Crystal  Symmetry  Case  Method  Result
ZrCu  P4/nmm  (001) surface  r²SCAN  surface energy 1.73 J/m²
NiGeO3  Pbca, no. 61  -  r2SCAN+U  largest atomic moment 1.71 μB; magnetisation 0.00 T; lead of parallel spins over the best other order -3 meV per magnetic atom